Simulation summary

When BaAg2Sn2 (P4/nmm) is calculated with r²SCAN, the states at the Fermi level per eV per atom of its element (Ba 5d) is 0.51, the states at the Fermi level per eV per atom of its element (Ag 4d) is 0.084, the states at the Fermi level per eV per atom of its element (Sn 5s) is 0.059 and the states at the Fermi level per eV per atom of its element (Sn 5p) is 0.66.

When ZnIn2SnAs4 (I-42m) is calculated with HSE06, the theoretical band gap is 0.56 eV.

When AlGa2La3 (P4/mmm) is calculated with r²SCAN, the interband ε2 (3 eV) is 10 and the interband ε2 (5 eV) is 6.2.

We ran r2SCAN+rVV10 on the 121Sb Mössbauer spectrum of BaCaAuSb (F-43m) and found that its isomer shift against InSb (Sb) is 0.65 mm/s and its quadrupole coupling (Sb) is 0.00 mm/s.